ωB97X-D3(BJ) gives MoO2Cl2 + SiH3 → MoO2Cl + SiH3Cl (abstraction, gas phase) a Hirshfeld partial charge on the Mo atom of the first product of 0.86 e, a new Si–Cl bond length in the second product of 2.05 Å, a Si-Cl Mayer BO (bond formed, product 2) of 1.13 and a Hirshfeld charge of the silicon atom in the second product of 0.34 e.

ωB97X-D3(BJ) gives MoOCl4 + SiCl3 → MoOCl3 + SiCl4 (abstraction, gas phase) a Hirshfeld partial charge on the Mo atom of the first product of 0.76 e, a new Si–Cl bond length in the second product of 2.02 Å, a Si-Cl Mayer BO (bond formed, product 2) of 1.25 and a Hirshfeld charge of the silicon atom in the second product of 0.34 e.

ωB97X-D3(BJ) predicts that MoF6 + SiCl3 → MoF5 + SiCl3F (abstraction, gas phase) has a Hirshfeld partial charge on the Mo atom of the first product of 1.08 e, a new Si–F bond length in the second product of 1.58 Å, a Si-F Mayer BO (bond formed, product 2) of 1.18 and a Hirshfeld charge of the silicon atom in the second product of 0.42 e.

ωB97X-D3(BJ) gives the gas-phase abstraction reaction of H atoms with MoBr4 to give MoBr3 and HBr a Hirshfeld partial charge on the Mo atom of the first product of 0.47 e, a new H–Br bond length in the second product of 1.42 Å and a H-Br Mayer BO (bond formed, product 2) of 0.99.

ωB97X-D3(BJ) predicts that MoO2Cl2 + CH3 → MoO2Cl + CH3Cl (abstraction, gas phase) has a Hirshfeld partial charge on the Mo atom of the first product of 0.86 e, a new C–Cl bond length in the second product of 1.77 Å, a C-Cl Mayer BO (bond formed, product 2) of 0.97 and a Hirshfeld charge of the carbon atom in the second product of -0.08 e.

ωB97X-D3(BJ) predicts that the gas-phase abstraction MoO2I2 + CH3 → MoO2I + CH3I has a Hirshfeld partial charge on the Mo atom of the first product of 0.79 e, a new C–I bond length in the second product of 2.12 Å, a C-I Mayer BO (bond formed, product 2) of 1.05 and a Hirshfeld charge of the carbon atom in the second product of -0.12 e.

ωB97X-D3(BJ) predicts that the gas-phase reaction MoO2Br2 + Si(OSiH3)3 → MoOBr2 + Si(O)(OSiH3)3 (second reactant: a molecular model of an E′ centre, which is a threefold Si with an unpaired electron; surface modeled: silica) has a Hirshfeld partial charge on the Mo atom of the first product of 0.67 e, a new Si–O bond length in the second product of 1.67 Å, a Si-O Mayer BO (bond formed, product 2) of 1.19 and a partial atomic charge (Hirshfeld) of the reaction-center Si in product 2 of 0.61 e.

ωB97X-D3(BJ) gives the gas-phase abstraction MoF6 + SiH3 → MoF5 + SiH3F a Hirshfeld partial charge on the Mo atom of the first product of 1.08 e, a new Si–F bond length in the second product of 1.61 Å, a Si-F Mayer BO (bond formed, product 2) of 1.06 and a Hirshfeld charge of the silicon atom in the second product of 0.43 e.